Computed values

At the r2SCAN+rVV10 level, GdI<sub>2</sub>Cl (C2/m, No. 12) shows a formation energy from the elements of -1.92 eV/atom.